| Compound | Symmetry | Case | Functional | Remark | Result |
|---|---|---|---|---|---|
| monoclinic gallia | - | zinc–nitrogen complex (ZnGa–NO) | HSE | N_O–Zn_Ga(+6) is lower with its parts further apart; N_O–Zn_Ga(+6) may not be converged | total magnetization for charge state q = +6 0 μ_B |
| monoclinic hafnium dioxide | P2_1/c | nitrogen–aluminum complex (NO–AlHf) | HSE | - | total magnetization for charge state q = +3 1 μ_B; total magnetization for charge state q = +2 0 μ_B; total magnetization for charge state q = -2 0 μ_B |
| wurtzite aluminium nitride | P6_3mc | zirconium–calcium complex (ZrAl–CaAl) | HSE | - | total magnetization for charge state q = +2 2 μ_B; total magnetization for charge state q = +1 1 μ_B; total magnetization for charge state q = 0 0 μ_B; total magnetization for charge state q = -1 1 μ_B |
| diamond cubic elemental silicon | - | iron–gold complex (Fe(i)–Au(Si)) | HSE | another spin is within 0.1 eV | total magnetization for charge state q = 0 3 μ_B; total magnetization for charge state q = -1 4 μ_B |